Computed values

crystal  symmetry  functional  result
Ruddlesden-Popper Sr3Fe2O6  I4/mmm  DFT-HSE06  calculated least direct gap 3.60 eV; density 5.16 g/cm³; energy above competing phases -14 meV/atom
AgMgGaSe3  C2221  DFT-HSE06  calculated least direct gap 2.06 eV
TiSn4O10  P-1, triclinic  DFT-HSE06  calculated least direct gap 3.70 eV
SrV4O9  P4/n, tetragonal  DFT-HSE06  calculated least direct gap 3.99 eV